Simulation summary

## SnGe5 in C2/m, As substituting for Sn, 25% As
r2SCAN results
DOS within ~0.4 eV of E_F: 0.135 states/eV per atom